tetragonal Cu4NiAgAl6 (space group I4/mmm) by PBEsol (remark: doubtful: the cell and its end members may not have kept one structure) => mixing energy relative to Cu2NiAl3 and Cu2AgAl3 in the P4/mmm structure 31.21 meV per atom